crystal, symmetry, case, functional, remark, result
cubic Sc₂Ni, "Fd3̄m, cubic", r²SCAN geometry, LAK + Boltzmann transport with a constant mean free path, not checked against measurements, "transverse ordinary magnetoresistance Δρ/ρ_0 (three-axis mean, B × mean free path = 100 T·nm) 1.9 %; transverse ordinary magnetoresistance Δρ/ρ_0 (three-axis mean, B × mean free path = 1000 T·nm) 46 %; longitudinal orbital magnetoresistance Δρ/ρ at Bℓ = 100 T nm, averaged over three axes 0.98 %; longitudinal orbital magnetoresistance Δρ/ρ at Bℓ = 1000 T nm, averaged over three axes 18 %"
"H2O2 adsorbed on Si(100)-(2×1), with one Cl on each dimer atom", -, "coverage 0.85 per nm², intact", HSE06-D3//r²SCAN+rVV10, "not checked against measurements; at best metastable, as a reacted form is lower in r2SCAN+rVV10", binding energy to the surface (negative if bound) -0.10 eV
Y_Hf–V_O complex at the 180° (100) domain wall in orthorhombic Pca2_1 HfO₂, -, "with the tetragonal pattern reversed and the polar layers in register, charge +1, defect at (0, 0, 0) and (0.25, -0.25, -0.25) of the non-polar parent's cell, 3-fold O site, one defect per 51 Å² of wall, wall moving with oxygen crossing the cation plane", r²SCAN on r²SCAN+rVV10 geometries, "not checked against measurements; the defect changes its form as the wall passes; a layer can be half reversed, so the wall's places are only nominal; the wall slides freely from some places; uncorrected for its images' field, which can attract the wall", "overall activation energy for the domain wall to cross the defect, easier direction 1.164 eV; largest overall uphill energy for the domain wall to get past the defect, harder of the two directions 1.331 eV"
reaction SiN(CH₃)₂* + H* → HN(CH₃)₂* + Si* on Si-terminated Mo₅Si₃(110), -, -, rev-vdW-DF2, "this method missed its lab check; the saddle is only one stage's, and another may be higher; DFT didn't follow the whole path", E_a relative to separately adsorbed reactants 1.97 eV
"thermal ALD of Ni2Si on Ni-terminated δ-Ni2Si(100) (axes b < a < c) from Ni(iPr-dad)2, then Si2H6", -, "doses: 10 Pa for 2 s then 100 Pa for 10 s, with 5 s purges, iPr-dad: 1,4-diisopropyl-1,4-diazabutadiene", a mean-field microkinetic model on r²SCAN+rVV10//rev-vdW-DF2 (worse than guessing on published processes), "this model missed its lab check; growth from the precursor alone may be false; the model has no sink for the precursor's carbon, so any that stays limits growth; saturation is unsure, as dense layers rebuild the surface; no growth of Ni2Si, with solid C favoured; that may be false, as this functional puts deposition too far uphill", net growth per cycle (GPC) of Ni at 100 °C 0.00 atoms/nm²; net growth per cycle (GPC) of Si at 100 °C 0.00 atoms/nm²; net growth per cycle (GPC) of Ni at 200 °C 0.0053 atoms/nm²; net growth per cycle (GPC) of Si at 200 °C 0.011 atoms/nm²
"silanol-terminated SiO₂(101) in the α-cristobalite structure, α_OH = 4.9 OH/nm² (single silanols only)", -, "reaction O-ZrCl3* + H2O → O-ZrCl2(OH)* + HCl (co-reactant's ligand exchange; following O-H* + ZrCl4 → O-ZrCl3* + HCl; the grafted Zr is bonded to one O and one OH of the surface), 1.63 nm² slab cell", HSE06-D3(BJ)//r²SCAN+rVV10, r2SCAN+rVV10 missed its lab check on barriers, "activation barrier from the adsorbed state 1.02 eV; saddle-point energy relative to the separated reactants 0.10 eV; backward barrier from the adsorbed products 0.00 eV; max(E_j − E_i) over all states i and later states j of the reaction path, including the desorbed state 1.25 eV"
the gas-phase ligand exchange TaF5 + Al(N(CH3)2)3 → Ta(N(CH3)2)F4 + Al(N(CH3)2)2F, -, -, PBE0-D3(BJ)//ωB97X-D3(BJ), not checked against measurements, heat of reaction ΔH at 298 K -54.6 kJ mol⁻¹
low-density a-InGaZnO₄ (ρ = 5.24 g/cm³), -, "O atom (bonded to 2 In and 1 Zn at 2.00 to 2.05 Å), melt-quench model no. 2, without defects", r²SCAN with semicore states, such values missed their lab check; a learned potential made the glass, C_Q(¹⁷O) 4.59 MHz